Computed values

| Crystal | Symmetry | Case | Method | off-diagonal fraction of the phonon thermal conductivity at room temperature in an r2SCAN+U BTE calculation with the mass of one atomic species changed [%] | Four-phonon scattering fraction for heat-carrying phonons at room temperature (BTE, r2SCAN+U, one element's mass changed) [%] | Phonon mean free path at 50% cumulative lattice thermal conductivity at room temperature (BTE, r2SCAN+U, one element's mass changed) [nm] | κ_lat(300 K) along the a axis from the BTE with r2SCAN+U force constants and mass substitution on one element [W m⁻¹ K⁻¹] | Lattice thermal conductivity along the b axis at room temperature (BTE, r2SCAN+U) with the atomic mass of one element modified [W m⁻¹ K⁻¹] | c-axis lattice thermal conductivity at room temperature from the Boltzmann transport equation in r2SCAN+U with the atomic mass of one element modified [W m⁻¹ K⁻¹] |
|---|---|---|---|---|---|---|---|---|---|
| Lu₇BiMo₄O₂₄ (lutetium bismuth molybdenum oxide) | P2, no. 3 | temperature: 300, mass of: Bi, mass: 175.0 | Boltzmann equation in r2SCAN+U, with Bi's mass set to 175 | 25.41 | 10.3 | 32.3 | 2.17 | 2.67 | 2.13 |